* Mg2Pd2Ag3Au9 (C2): DFT-r2SCAN density 14.35 g/cm³, β of the conventional cell 90.15 °, mean distance from Au to its 12 nearest neighbours 2.906 Å, mean distance from Ag to its 12 nearest neighbours 2.890 Å
* Hf₂Pt₉Pd (P4/mmm), neutral Pt monovacancy (site 3 of 4), relative to the pure elements, supercell of 24 atoms: r2SCAN-L (remark: doubtful: it includes the strain energy of another functional's geometry) defect formation energy 1.61 eV
* La₃IrAu (Cmcm), (1 0 0) surface, 8.3-Å-thick slab: HSEsol work function 2.79 eV
* SrSnS2 (P21/m), (010) surface, 6.2 Å film: DFT-HSE06 (remark: doubtful: it includes the strain energy of another functional's geometry) surface energy 0.62 J/m²